Formula  Space group  Case  Method  Remark  Result
Al₂O₃/Al₀.₂₅Ga₀.₇₅N(0001) stack  -  Al atom (bonded to 3 O at 1.75 to 1.85 Å and 1 N at 1.88 Å; 3.6 Å from the defect's centre; 0.8 Å into the amorphous Al2O3 from the interface at the N face (000-1) of Al0.25Ga0.75N) at an O vacancy (charge 0; 2.9 Å into the amorphous Al2O3 from the interface at the N face (000-1) of Al0.25Ga0.75N) in a stack  HSE06 ΔSCF  atoms' shifts narrowly missed their lab check; one small model of the interface; the glass has partly ordered; the frozen core made Al's shifts 12% off in test molecules  core-level Al 2p binding-energy shift (relative to the same atom without the defect) 0.10 eV
amorphous HfO2 with 6.7 OH per nm²  -  HfCl4 adsorbed on a full inhibitor layer of trimethoxy(phenyl)silane (bound by SiPh(OMe)3 + H* → SiC8H11O2* + CH4O; 2.5 per nm²), 1.19 nm² cell  transition-state theory on HSE06-D3(BJ)//r2SCAN+rVV10  not checked against measurements; one patch of a glass that a learned potential made; with estimated vibrations  Arrhenius activation energy of molecular desorption (250 °C) 1.02 eV; log10 of the rate constant of molecular desorption in s⁻¹ (150 °C) 6.6; log10 of the rate constant of molecular desorption in s⁻¹ (250 °C) 8.9; log10 of the rate constant of molecular desorption in s⁻¹ (350 °C) 10.5
gas-phase reaction CH2CCHC(CH2)OH → CH2CCHCCH + H2O  -  -  rev-vdW-DF2//PBE0-D3(BJ)  not checked against measurements  reaction enthalpy at 298 K 142.1 kJ/mol
Ta  Im-3m  interstitial F atom, under 1 bar of F2, if no compound forms  DFT-r2SCAN  not checked against measurements; beyond the dilute limit, so only a formal value  log10 of the solubility in F atoms per host atom (100 °C) 21.2; log10 of the solubility in F atoms per host atom (400 °C) 10.2; log10 of the solubility in F atoms per host atom (800 °C) 5.2
reaction Ru(dmbd)(CO)3* + O* → Ru(dmbd)(CO)2* + CO2* on Ru(0001)  -  dmbd: 2,3-dimethylbutadiene  optB88-vdW//rev-vdW-DF2  this method puts whole depositions too far uphill; a ligand is bound by another atom than usual  reaction energy (each species adsorbed separately) 1.05 eV
amorphous InGaZnO4 of low density (5.53 g/cm³)  -  O atom (bonded to 1 In and 2 Zn; 3.40 Å from the defect) at an O vacancy holding one H (charge -1; as H on metal; the missing O was bonded to 2 In, 1 Ga and 1 Zn; nearest metals Zn at 1.6 Å, In at 2.0 Å, In at 2.7 Å, Ga at 3.3 Å and Zn at 3.4 Å)  LAK on r2SCAN geometries  such values missed their lab check; a learned potential made the glass; metals trap two of the electrons, and in HSE06 such forms are almost never as stable as charge +1; includes a lasting rearrangement of the glass  quadrupole coupling C_Q of ¹⁷O 4.43 MHz
CHC(CF₃)O* dissociation to CC(CF₃)O* + H* at the (211) surface of rhodium  -  -  optB88-vdW//rev-vdW-DF2  not checked against measurements  reaction energy (each species adsorbed separately) -0.54 eV
bixbyite In₂O₃  -  Zn substitutional on In, C2-symmetric In site, charge -1, no free-carrier scattering, 1e20 defects/cm³  HSE06 (partly with r2SCAN force constants) + T-matrix and Boltzmann transport  the same calculation in r2SCAN missed its lab check on dopants that give free carriers; the defect's scattering is probably a little low  lattice thermal conductivity at 200 K 20.6 W/(m K); lattice thermal conductivity at 400 K 9.00 W/(m K); lattice thermal conductivity at 600 K 6.07 W/(m K)
reaction in which HOCl oxidizes the Si-Si bond of the silicon model cluster Si(SiH₃)F₂-SiH₃ in water  -  3 further explicit waters, etchant at 1 mol/L, multistep oxidation  ωB97M-V/SMD//B3LYP-D4  this method missed its lab check; the change with temperature is unreliable  Gibbs energy barrier at 80 °C (largest rise from the reactants or any minimum reached first) 73.9 kJ/mol; log10 of the Eyring rate per bond in s⁻¹ (80 °C, 1 mol/L of etchant) 1.9
acid hydrolysis of the Si–Si bond in the silicon cluster model SiH(SiH₃)(OH)-SiH₃ by H₃O⁺ in aqueous solution  -  3 further explicit waters, etchant at 1 mol/L, associative path  LC-ωPBE-D3(BJ)/SMD//B3LYP-D4  this method missed its lab check; probably too high, as the hydronium must stay beside the bond  Gibbs energy barrier at 25 °C (largest rise from the reactants or any minimum reached first) 167.8 kJ/mol; log10 of the Eyring rate per bond in s⁻¹ (25 °C, 1 mol/L of etchant) -16.6
gas-phase dissociative ionization e⁻ + SiCl2(OMe) → SiCl(OMe)⁺ + Cl + 2 e⁻  -  -  ωB97M-V//ωB97X-D3(BJ)  not checked against measurements  thermochemical threshold energy at 0 K 11.72 eV
4H-SiC  P6₃mc  F–vacancy defect pair (F_C–V_Si), in its lowest form at each charge  DD-r2SCAN  not checked against measurements  relaxation volume (charge -1, Fermi level at the valence band top) 4.3 Å³; relaxation volume (charge -1, Fermi level at the conduction band bottom) 3.8 Å³; slope of the formation energy with tensile biaxial strain in the (001) plane (charge -1, Fermi level at the valence band top) -61 meV/%; slope of the formation energy with tensile strain under uniaxial stress along [100] (charge -1, Fermi level at the valence band top, minimum over orientations) -26 meV/%; slope of the formation energy with tensile strain under uniaxial stress along [100] (charge -1, Fermi level at the valence band top, maximum over orientations) -22 meV/%
formation of AlH* and N(CH₃)₃* from AlH(N(CH₃)₃)* on the (111)-oriented Ir surface  -  -  harmonic transition-state theory on r2SCAN+rVV10//rev-vdW-DF2  the same calculation in rev-vdW-DF2 missed its lab check on barriers; the barrier may be far too high, as the path may not begin at the reactant's lowest pose  log10 of the backward rate constant in s⁻¹ (300 °C, per site at unit coverages) 4.5
Pca2₁ ZrO₂ with 3.12% Sc on cation sites and 1.56% Cl on anion sites  -  stress-free, one quasi-random Zr31ScO63Cl cell  r2SCAN+rVV10  -  mean Born effective charge of Sc 3.85 e; mean Born effective charge of Zr 5.37 e; mean Born effective charge of O -2.69 e; mean Born effective charge of Cl -1.15 e
Pca2₁ ZrO₂ with 6.25% Ba on cation sites, compensated by vacancies on 3.12% of O sites  -  stress-free, one quasi-random Zr30Ba2O62 cell, uniform polarization reversal with oxygen crossing the cation planes, through Pbcm  DFT-r2SCAN  not checked against measurements  switching barrier 121.4 meV per formula unit; energy of the reversed state relative to the start, with the dopants left in place 0.1 meV per formula unit; spontaneous polarization (half the charge switched along c) 61.6 μC/cm²
gaseous Rh(MeCp)(CO)  -  name: carbonyl(methylcyclopentadienyl)rhodium  ωB97M-V without VV10//ωB97X-D3(BJ)  a ground state's spin is unsure  dipole moment 2.00 D
3R-stacked bilayer MoS₂ (AbA BcB)  -  under a vertical pressure of 8 GPa, sites lettered from the bottom, anions in capitals  optB86b-vdW  not checked against measurements  electrostatic potential step (vacuum above minus below) -142.0 mV; interlayer shear mode of rigid layers 42.4 cm-1; interlayer breathing mode of rigid layers 72.5 cm-1; splitting of the top two valence bands at K 164 meV; mean electrostatic potential at the upper layer's atoms minus the lower's -137.8 mV
initially clean Cu(100) after adsorption of 3.9 H atoms per nm²  -  1.01 nm² cell  r2SCAN+rVV10  -  mean Bader charge (added H bonded to 4 Cu) -0.30 e; mean H-Cu bond length (added H bonded to 4 Cu) 1.862 Å
thermal ALD of CuAl2 on Al-terminated θ-CuAl2(001) from Cu(acac)2, then AlI3, then H2  -  doses: 10 Pa for 2 s then 100 Pa for 10 s then 100 Pa for 10 s, with 5 s purges, acac: acetylacetonate  a mean-field microkinetic model on RPBE//rev-vdW-DF2 (worse than guessing on published processes)  this model missed its lab check; the precursor already loosens a ligand as it lands; the model has no sink for the precursor's carbon, so any that stays limits growth; saturation is unsure, as dense layers rebuild the surface; no growth of CuAl2, with solid Al2O3 favoured; that may be false, as this functional puts deposition too far uphill  net Al growth per cycle (300 °C) -0.057 atoms/nm²; net Cu growth per cycle (300 °C) -0.028 atoms/nm²
SiCl₄(a) → SiCl₃(a) + Cl(a) on the Si-terminated (10-12) face of NbSi₂  -  -  RPBE//rev-vdW-DF2  the reactant is unbound in this method, so this means little  activation barrier from the adsorbed reactant 0.76 eV
gas-phase dissociative ionization e⁻ + Ir(CO)(CNMe) → Ir(CNMe) + CO⁺ + 2 e⁻  -  CNMe: methyl isocyanide  PBE0-D3(BJ)//ωB97X-D3(BJ)  not checked against measurements  thermochemical threshold energy at 0 K 16.42 eV
bare platinum(111)  -  MoO2Cl2 adsorbed on a full inhibitor layer of ethanol (bound by EtOH → C2H5O* + ½ H2; 4.2 per nm²), 1.67 nm² cell  rev-vdW-DF2//r2SCAN+rVV10  not checked against measurements; the reference layer relaxed to a lower form  molecular adsorption energy (negative if bound) -0.36 eV
ferroelectric LiTaO₃  R3c  N substitutional on O, in the growth that favours it most, with chemical potentials relative to the elements of -1.03 eV for N and -3.8 eV for O  r2SCAN with HSE06 band edges  not checked against measurements  formation energy with Fermi level at valence band top (charge +4) -5.81 eV; formation energy with Fermi level at valence band top (charge +3) -3.54 eV; formation energy with Fermi level at valence band top (charge +2) -1.63 eV; formation energy with Fermi level at valence band top (charge +1) 0.65 eV; formation energy with Fermi level at valence band top (charge 0) 2.63 eV; formation energy with Fermi level at valence band top (charge -1) 4.74 eV
rearranged form of bare C54-TiSi2(001), after adsorbing 7.7 H per nm²  -  1.57 nm² cell  r2SCAN+rVV10  a rebuilt layer, which a real surface needn't reach; from a provisional projection  mean ICOHP of the intact back bonds to Si before the modification (surface Ti bonded to 1 H of the added atoms) -1.95 eV; mean ICOHP of the intact back bonds to Si after the modification (surface Ti bonded to 1 H of the added atoms) -1.63 eV
amorphous InGaZnO_x (In/Ga/Zn molar ratio 1/1/2)  -  Zn atom (bonded to 3 O; to 4 O without the defect; 1.74 Å from the defect) at an O vacancy (charge 0; the missing O was bonded to 1 Ga and 3 Zn; nearest metals Ga at 1.4 Å, Zn at 1.7 Å, Zn at 2.0 Å, Zn at 2.2 Å and In at 2.9 Å)  LAK on r2SCAN geometries  such values missed their lab check; a learned potential made the glass  quadrupole coupling C_Q of ⁶⁷Zn 6.3 MHz
(100)-oriented Si₀.₅Ge₀.₅ with a 2×1 surface whose dimer atoms each carry one H  -  etch step (*Si)2SiH2 + H(g) → (*Si)SiH3 + *Si• (H• breaking the Si-Si back bond; once the site has reacted with 1 H2), at a site with one Si that starts bonded to H at 1.49, H at 1.49, Si at 2.35 and Si at 2.35 Å, whose 2.35 Å bond breaks, 1.22 nm² cell  HSE06-D3(BJ)//r2SCAN+rVV10 with a CCSD(T) cluster correction  not checked against measurements; one random arrangement of the alloy  reaction energy (from the separated reactants to the product) -1.05 eV
HfO₂, tetragonal, S.G. P42/nmc, 6.25% of cation sites occupied by Ce  -  clamped to the polar phase's (111) plane at +1% biaxial strain, in its own lowest orientation, one quasi-random Hf30Ce2O64 cell  r2SCAN+rVV10  the tetragonal cell is distorted, and is tetragonal only on average  effective coordination number of Ce 7.5; mean bond length of Ce 2.298 Å; effective coordination number of Hf 6.4; mean bond length of Hf 2.126 Å; effective coordination number of O 3.2; mean bond length of O 2.135 Å
reaction SiHOCH(CH2N(CH3)2)(CH3)* → SiOCH(CH2N(CH3)2)(CH3)* + H* on Ni/Si-terminated NiSi(010) (axes b < a < c)  -  -  RPBE//rev-vdW-DF2  not checked against measurements  reaction energy (each species adsorbed separately) -0.42 eV
SiFI_ad → SiF_ad + I_ad on δ-Ni₂Si (100) (Ni-terminated, axes b < a < c)  -  -  harmonic transition-state theory on RPBE//rev-vdW-DF2  the saddle is mainly another motion than the bond's breaking  log10 of the backward rate constant in s⁻¹ (300 °C, per site at unit coverages) 6.5
bare Mo(110)  -  reaction AlMe2(OiPr) → C5H12AlO* + H* (by C-H scission; AlMe2(OiPr) = isopropoxodimethylaluminium), 1.12 nm² cell, gas at 10 Pa  transition-state theory on r2SCAN+rVV10  this method missed its lab check on sticking probabilities; a lower path may exist; other bonds change too; with estimated vibrations  Arrhenius activation energy of the reaction from the adsorbed state (250 °C) 0.23 eV; log10 of the prefactor of the reaction from the adsorbed state in s⁻¹ (250 °C) 12.7; log10 of the rate constant of the reaction from the adsorbed state in s⁻¹ (250 °C) 10.5; log10 of the reverse rate constant in s⁻¹ (250 °C) 0.7; log10 of the reaction probability per collision (250 °C) 0.0
isolated V⁰–Nb⁰ atom pair  -  lowest electronic state found, spin-unrestricted  scalar-relativistic CCSD(T)  less sure, as one determinant describes the pair poorly; unlike r2SCAN's  net number of unpaired spins (1.8 Å apart) 2
IrSi  Pnma  freestanding 1.11-nm-thick (100)-oriented thin film, 12 atomic layers, both faces Si-terminated and cut 1.00 Å above the next Ir layer, 300 K, current along [010]  RPBE on rescaled r2SCAN geometries  not checked against measurements  ballistic conductance per width (Fermi level shifted by -0.2 eV) 8.89 G₀/nm; ballistic conductance per width (Fermi level shifted by -0.1 eV) 8.86 G₀/nm; ballistic conductance per width (Fermi level shifted by +0.1 eV) 8.97 G₀/nm; ballistic conductance per width (Fermi level shifted by +0.2 eV) 8.24 G₀/nm